Simulation summary

Formula & Symmetry & Case & Functional & Result \\
\hline
C$_8$NbSi$_7$ & P-4m2 & germanium-on-silicon substitution ($\mathrm{Ge_{Si}}$) (site 3 of 3), 1 in 14 & r²SCAN+SOC & density of electronic states g(E) within roughly 0.4 eV on either side of the Fermi level 0.262 states/eV per atom \\
HfSe$_6$TaZr & P3m1 & chlorine-on-selenium substitution ($\mathrm{Cl_{Se}}$) (site 2 of 6), 1 in 24 & r²SCAN+D3(BJ) & substitutional energy -0.43 eV \\